K2WO2F4 in C2/m; PBEsol; average volume per atom: 15.3 Å3/atom
rhombohedral antimony(III) telluride in R-3m, under uniaxial strain of -1.6% in the [1-100] direction; r2SCAN+D3(BJ); strain energy: 1.544 meV atom⁻¹; stress along the uniaxial loading direction (positive for tension): -0.934 GPa
BaLaNO in R3m, (10-10) biaxial strain, ε = +0.5%; AM05; average volume per atom: 19.7 Å3/atom
gallium vanadate (GaVO4) in Fd-3m; r²SCAN; minimum optical phonon frequency ω_min at the Γ point (imaginary modes negative): 117.4 cm^-1; one-third of the trace of the high-frequency dielectric tensor: 4.397; directionally averaged long-wavelength refractive index: 2.097; double refraction (ne − no): 0.000
Cs2H6IrRb in Fm-3m; r²SCAN; heat of formation: -0.44 eV/atom
CoRh in Amm2; PBEsol; elastic Debye temperature θD: 454.1 K
Na2H2S in C2/c; B1WC; theoretical band gap: 4.74 eV
NiRh4 in I4/m, at 2.5 gigapascals; SG4; average volume per atom: 12.8 Å3/atom